| Formula | Symmetry | System | Theory | Remark | Result |
|---|---|---|---|---|---|
| Ce-substituted polar orthorhombic HfO2 (6.25% of cation sites) with plane-by-plane dopant filling of adjacent cation planes normal to the Pca2_1 c axis | - | no applied stress or strain, modeled with a Hf30Ce2O64 cell | DFT-LDA | not checked against measurements | average high-frequency dielectric constant ε_∞ 5.34 |
| clean GaN(0001) with N adatoms, strained by +3.0% in its plane | - | reaction 2 N (adatoms) → N2(g) (desorption of a group V dimer) at two adatoms in neighbouring hollows (bare N and bare N), not counting the cost of moving one adatom there from the 2×2 pattern, 1.11 nm² cell | HSE06-D3(BJ)//r2SCAN+rVV10 | not checked against measurements; a spin crossing wasn't calculated; the surface rearranged as it relaxed | ΔE‡ 3.24 eV |
| gas-phase silylation reaction MoOCl4 + SiHCl3 → MoO(SiCl3)Cl3 + HCl | - | - | r2SCAN-D4//ωB97X-D3(BJ) (ωB97X-V for some structures) | not checked against measurements | ΔH‡(298 K) relative to separated reactants on the singlet surface 127.3 kJ mol⁻¹ |
| cyclo[CH(SiCl3)CHCHCHCH] adsorbed on the Si-terminated (112) surface of tetragonal MoSi2 | - | - | optB88-vdW//rev-vdW-DF2 | the same calculation in rev-vdW-DF2 missed its lab check on binding energies | harmonic Gibbs free energy of adsorption at 10 Pa and 200 °C -0.47 eV; harmonic Gibbs free energy of adsorption at 10 Pa and 300 °C -0.16 eV; harmonic Gibbs free energy of adsorption at 10 Pa and 400 °C 0.15 eV |
| ZrCl4 adsorbed on Si(111), with one CH3 on each top Si atom | - | coverage 0.87 per nm², intact | r2SCAN+rVV10 | - | net Bader charge of the adsorbate 0.00 e; change in vacuum level on adsorption 0.12 eV |
| isolated neutral S–Rh atom pair | - | most stable electronic state found within the spin-unrestricted approach | scalar-relativistic r2SCAN | - | number of excess majority-spin electrons at a distance of 1.3 Å 3; number of excess majority-spin electrons at a distance of 1.4 Å 3; number of excess majority-spin electrons at a distance of 1.5 Å 3; number of excess majority-spin electrons at a distance of 1.6 Å 3; number of excess majority-spin electrons at a distance of 1.8 Å 3; number of excess majority-spin electrons at a distance of 2 Å 3 |
| 180° domain wall on the (11-20) plane in wurtzite Al0.583Y0.417N | - | armchair domain wall, single random-alloy snapshot (240 sites) | HSE06 on r2SCAN+rVV10 geometries | not checked against measurements | domain-wall energy 149 mJ/m²; mean energy barrier for one-step propagation of a planar domain wall 166 mJ/m² |
| gas-phase ion-pair formation e⁻ + Y(MeCp)2 → Y(MeCp)⁺ + MeCp⁻ + e⁻ | - | - | ωB97M-V//ωB97X-D3(BJ) | not checked against measurements | thermochemical reaction threshold ΔE(0 K) 7.91 eV |
| reaction Ni(iPr-dad)* → Ni* + iPr-dad* on Ni/Si-terminated NiSi(111) | - | iPr-dad: 1,4-diisopropyl-1,4-diazabutadiene | rev-vdW-DF2 | the barrier may be too low, as DFT didn't follow the whole path; the barrier may be far too high, as the path may not begin at the reactant's lowest pose | d_TS(Ni-N), breaking bond 2.73 Å; magnitude of the imaginary frequency at the transition state in the rigid-slab approximation 24 cm⁻¹; net Bader charge on the adsorbate in the activated complex -1.42 e; ZPE correction to the forward barrier -0.04 eV |
| N_O defect in amorphous InGaZnO4 with a low mass density of 5.53 g cm⁻³ | - | where the host O had one 1.90 Å bond to Ga and three bonds to In of 2.25, 2.25 and 2.32 Å | r²SCAN | a learned potential made the glass; not checked against measurements, and a related check on crystals missed; one site in one model | O vacancy filling energy relative to ½N2 (q = 0 empty, q = -1 filled, E_F at the CBM, negative if exothermic) 1.82 eV; O vacancy filling energy relative to ½N2 (q = +2 empty, q = -1 filled, E_F at the CBM, negative if exothermic) 1.51 eV |
| wurtzite ZnO | P63mc | Mg on Zn's site next to interstitial H, charge +1, Cs symmetry, local vibrational mode: the 6th highest of 7 found about its light atoms, in a phonon gap | r²SCAN | its lab check passed, but had no case like this | Δω_harm (²⁴Mg → ²⁶Mg at the defect Mg) -4.6 cm⁻¹ |
| BHCl2 adsorbed on Co(0001) | - | - | rev-vdW-DF2 | this method missed its lab check on binding energies | harmonic Gibbs free energy of adsorption at 10 Pa and 200 °C -0.41 eV; harmonic Gibbs free energy of adsorption at 10 Pa and 300 °C -0.16 eV; harmonic Gibbs free energy of adsorption at 10 Pa and 400 °C 0.10 eV |
| Au | Fm-3m | free-standing 0.99 nm diameter [111] nanowire, 31 atoms per repeat, 300 K, current along the wire | r²SCAN | not checked against measurements | ballistic conductance G_b 7.85 G₀; area-specific ballistic conductance G_bal/A 0.798 ×10¹⁵ S/m²; Sharvin conductance per unit area relative to the bulk value 0.945; ratio of electrical conductivity to that of the bulk for a common constant relaxation time 0.570 |
| amorphous Al2O3 with 7.2 OH/nm² | - | reaction [C6H13S]* + MoO2Cl2 → Cl* + [C6H13S]MoO2Cl at a full inhibitor layer of hexanethiol (bound by HexSH + OH* → C6H13S* + H2O; 4.5 per nm²), 1.11 nm² of surface per supercell | r2SCAN+rVV10 | not checked against measurements; from a constrained structure, not a true saddle; one patch of a glass that a learned potential made; the slab has a lower form | transition-state energy relative to the separated reactants -0.12 eV; activation barrier from the adsorbed state 0.41 eV |
| bare C54-TiSi2(001) | - | surface Ti atom (bonded to H and 8 Si, and to As of the adsorbate; level with the adsorbate-free surface's top heavy atom) beside reacted AsH3 (split into AsH2 (on Si and Ti) and H (on Si and Ti)), coverage 0.64 per nm² | PBEsol ΔSCF on r2SCAN+rVV10 geometries | its lab check passed, but had no case like this; the thin slab distorts; the surface is metastable, as it has a lower form; its calibration, in a metal, may not carry over; other products may be lower | Ti 2p3/2 core-level binding energy (CLBE, Fermi-level reference, aligned to one measured peak) 453.89 eV |
| baddeleyite-type hafnia | - | C–S complex (CO–SO), net charge +1, oxygen site of coordination number 3, defect symmetry C1 | HSE06 at r2SCAN's lattice | - | carbon–sulfur bond distance in the defect center 1.719 Å |
| dangling bond on an N atom bonded to two Si and one Ga, near Si3N4/polar-Al0.25Ga0.75N interfaces | - | 1.4 Å into the amorphous Si3N4 from interface 1, the metal face, (0001), of Al0.25Ga0.75N against Si3N4 | HISS | one site in one model; the same calculation in HSE06 missed its lab check | (0/-1) charge transition level above the VBM of Al0.25Ga0.75N 1.17 eV |
| hexagonal tantalum mononitride (TaN) | No. 187 | WC-type phase, hydrostatically compressed to 8 GPa, then stretched along [2-1-10], other stresses kept at their preload values, stress and strain measured from the preloaded state | r²SCAN | - | ΔV/V_0 at 27.5% tensile strain 10.9 % |
| hexagonal MoS2 (2H, P63/mmc) with 12.5% V occupancy of the Mo site (2.3×10²¹ V atoms/cm³) | - | neutral dopants periodically arranged in the layered bulk, cell fixed to the undoped r2SCAN+rVV10 one, spin-orbit interaction omitted | r2SCAN on r2SCAN+rVV10 geometries | the same calculation in HSE06 missed its lab check | calculated hole-induced band gap change in the pristine host (jellium model, equal carrier density) 0.022 eV; optical mass of the pristine host at the same hole density with compensating jellium 0.977 m₀; unscreened intraband plasma energy ħω_p of the undoped host cell charged with an equal number of holes in jellium 1.80 eV |
| OH(a) → H(a) + O(a) on the (0001) face of ruthenium precovered with oxygen at 7.9 atoms/nm² | - | slab area 1.02 × 10⁻¹⁴ cm² per cell | harmonic transition-state theory on rev-vdW-DF2 | this method missed its lab check on clean surfaces' barriers | lg(k_fwd/s⁻¹) at 200 °C 0.5; lg(k_fwd/s⁻¹) at 300 °C 2.6; lg(k_fwd/s⁻¹) at 400 °C 4.1; log10 of the site-normalized backward rate constant in s⁻¹ at unit coverages, 300 °C 3.2 |
| reaction Cu(iPr-amd)* → Cu* + iPr-amd* on Cu(111) | - | iPr-amd: N,N'-diisopropylacetamidinate | harmonic transition-state theory on r2SCAN+rVV10//rev-vdW-DF2 | the same calculation in rev-vdW-DF2 missed its lab check on barriers | lg(k_fwd/s⁻¹) at 200 °C 8.4; lg(k_fwd/s⁻¹) at 300 °C 9.0; lg(k_fwd/s⁻¹) at 400 °C 9.5; log10 of the site-normalized backward rate constant in s⁻¹ at unit coverages, 300 °C 10.7; log10 of the probability of reaction per surface impingement from the gas at 300 °C 0.0 |
| gaseous RhH(PF3)4 | - | partial pressure 10 Pa in 100 Pa of N2 | unimolecular rate theory on r2SCAN-D4//PBE0-D3(BJ) | the same calculation in ωB97M-V missed its lab check on main-group rates | log₁₀ k_uni,tot (s⁻¹), upper bound for one-step decomposition at T = 100 °C 0.6; log₁₀ k_uni,tot (s⁻¹), upper bound for one-step decomposition at T = 200 °C 4.8; log₁₀ k_uni,tot (s⁻¹), upper bound for one-step decomposition at T = 300 °C 6.4; log₁₀ k_uni,tot (s⁻¹), upper bound for one-step decomposition at T = 400 °C 6.7; lower-limit temperature for total one-step unimolecular decomposition at 0.01 s⁻¹ 60 °C |
| surface reaction Mo(C2H5)Br3(ads) + H(ads) → MoBr3(ads) + C2H6(ads) on Mo(110) | - | - | harmonic transition-state theory on RPBE//rev-vdW-DF2 | a reactant or product has no intact minimum; further bonds break past the saddle | lg(k_f/s⁻¹) at 200 °C, site-normalised, unit coverages 3.6; lg(k_f/s⁻¹) at 300 °C, site-normalised, unit coverages 5.3; lg(k_f/s⁻¹) at 400 °C, site-normalised, unit coverages 6.5 |
| gas-phase reaction Mo(MeCp)(CO)2(NO) + SiH(NH2)3 → MoH(CO)2(NO) + Si(NH2)3(cyclo[C(CH3)CHCHCHCH]) | - | second reactant: a molecular model of a hydride on nitride; surface modeled: silicon nitride | PW6B95-D3(BJ)//ωB97X-D3(BJ) | not checked against measurements | reaction enthalpy ΔH_r (298 K) 315.6 kJ mol⁻¹ |
| a-InGaZnO (In:Ga:Zn = 1:3:6) with one O atom replaced by Cl | - | averaged across sites | HSE06 (relaxed in HSE06) | a learned potential made the glass; not checked against measurements | O vacancy filling energy relative to ½Cl2 (q = 0 empty, q = +1 filled, E_F at the CBM, negative if exothermic) -1.65 eV; O vacancy filling energy relative to ½Cl2 (q = +2 empty, q = +1 filled, E_F at the CBM, negative if exothermic) -2.25 eV |
| amorphous mixed oxide of indium, gallium and zinc in the atomic proportions 3:1:1 | - | O atom (bonded to 4 In at 2.11 to 2.40 Å), sample 3, generated by quenching, no defect introduced | HSE06 on r2SCAN geometries | such values missed their lab check; a learned potential made the glass | oxygen-17 quadrupolar coupling C_Q 3.19 MHz |
| gaseous OsBr2 | - | name: osmium dibromide | ωB97M-V//ωB97X-D3(BJ) | - | Os 5d component of the MO emptied upon vertical ionization 54 %; Os 6s component of the MO emptied upon vertical ionization 43 %; rms radius of the hole orbital for vertical ionization 1.4 Å |
| oxygen vacancy defect in an amorphous Al2O3 capacitor with top and bottom TiN(001) electrodes and 5.2 more oxygen atoms per nm² | - | in amorphous Al2O3, 7.6 Å from the outermost electrode layer at interface 1, site with 3 Al nearest neighbours, areal density 8.6×10¹³ cm⁻² | LAK | one site in one model; includes another atom's leaving its site | charge state adopted at the electrode's Fermi energy 2 e; Bader electron transfer from the defect to the electrode 0.81 |
| Σ29 (520)[001] symmetric tilt grain boundary in fluorite NiSi2 | - | - | LAK + Landauer transport | the same calculation in r2SCAN missed its lab check on pure metals' clean boundaries; a lower structure may exist | ASR (area-specific resistance) 4.55 fΩ m²; mean electron reflection probability 69.9 %; Landauer conductance per unit area 0.1537 ×10¹⁵ S/m² |
| AlCl3 adsorbed on bare β-Ga2O3(010) | - | coverage 0.73 per nm², reacted: split into AlCl2 (on Ga and O) and Cl (on Ga), 1 Al-Cl bond opened | RPBE-D3//r2SCAN+rVV10 | not checked against measurements; counts from the monomer, though the vapour can be largely dimers; the surface is metastable, as it has a lower form; other products may be lower | adsorption energy of the reacted state relative to the gas-phase molecule (negative if exothermic) -3.96 eV |
| rutile titania | No. 136 | H–H complex (H_{i}–H_{i}), charge +1, spin 1/2, about C1 symmetry, nucleus: O with 3 Ti at 1.89 to 2.04 Å, 2.04 Å from the atom with the most spin | r2SCAN on HSE06 geometries | this charge is never the stable one | electric quadrupole interaction constant eQV_zz/h of O-17 1.23 MHz; atomic spin population (Voronoi partitioning) 0.009 electrons |
| Hf(NMe2)4 adsorbed on bare Rh(111) | - | coverage 1.01 per nm², intact | vdW-DF2 | - | min. d(Hf–Rh), adsorbate Hf to surface Rh 2.90 Å |